Simulation summary

compound  space group  case  method  result
BaSn$_{5}$  P6/mmm  -  DFT (r2SCAN)  lowest optical phonon at the zone centre (negative if imaginary) 29.57 cm⁻¹
FeCo$_{9}$  P-6m2  -  MACE-MPA-0 (machine-learned potential)  volume 11 Å³ per atom
Hf$_{4}$TiC$_{2}$N$_{3}$  R3m  -0.75% strain applied along the [0001] axis  DFT (r2SCAN)  lattice constant a 3.214 Å; lattice constant c 38.65 Å; density 11.93 g/cm³; mean distance to the nearest neighbour 2.237 Å; shortest distance from Ti to its first shell of neighbours 2.187 Å; longest distance from Ti to its first shell of neighbours 2.215 Å
ordered ZnS$_{0.5}$Se$_{0.5}$  P3m1  +4.5% strain applied along the [11-20] axis  PBEsol+D3(BJ)  volume 20 Å³ per atom
monoclinic Mn2TiMoO7  Cm, No. 8  lattice parameters set to Mn2GeMoO7 values  DFT-PBEsol  largest spin moment on one atom 3.784 μB
ordered Sn$_{0.25}$Si$_{0.75}$O$_{2}$  C2/m  at 6 GPa  PET-OMAD-S (machine-learned potential)  volume 9 Å³ per atom
GaBP2  P-4m2  -3% biaxial strain in the (001) plane  DFT-PBEsol  strain normal to the (001) plane 1.908 %
ordered MnS$_{0.5}$Se$_{0.5}$  P4mm  biaxially strained by +1.5% in the (001) plane  DFT (r2SCAN)  largest spin moment on one atom 3.884 μB